Computed values

Within LDA, NaInBr4 [P3m1, No. 156] (remark: doubtful: the gap is so narrow that the bands may be crossed or inverted) is found to have a calculated smallest direct gap of 0.121 eV. Within r2SCAN, a sheet of GaS is found to have a calculated smallest direct gap of 3.163 eV. Within r2SCAN, LuB6 [Pm-3m, No. 221] is found to have a density of states within about 0.2 eV of the Fermi level of 0.113 states/eV per atom. ordered Si0.5Sn0.5 [R-3m, No. 166] was studied in r2SCAN (remark: doubtful: it includes the strain energy of another functional's geometry), where its formation energy equals 0.24 eV/atom. wurtzite CdTe [P63mc] (started as wurtzite) was studied in r2SCAN, where its shear modulus (Hill average) equals 13.64 GPa, its Young's modulus (Hill average) equals 36.79 GPa, its elastic constant C11 equals 59.72 GPa, its elastic constant C12 equals 33.33 GPa and its elastic constant C13 equals 27.07 GPa. Experimentally, CdTe (F-43m) has a shear modulus of 14.2 GPa. Experimentally, CdTe (cubic, F-43m) has a Young's modulus of 36.52 GPa. Sr3CdF8 [Pm-3m, No. 221] (fixed Ca3CdF8 cell) was studied in HSE06@PBE, where its calculated band gap equals 7.42 eV. ZrTi3O8 [C222] (+3% uniaxial strain along [001]) was studied in PBEsol, where its lattice constant a equals 5.334 Å, its lattice constant b equals 9.775 Å, its lattice constant c equals 5.576 Å, its density equals 4.144 g/cm³, its mean distance to the nearest neighbour equals 1.950 Å and its shortest distance from Zr to its first shell of neighbours equals 2.053 Å. Within vdW-DF-cx, InGa2AlSe4 [P3m1, No. 156] is found to have a calculated smallest direct gap of 0.893 eV.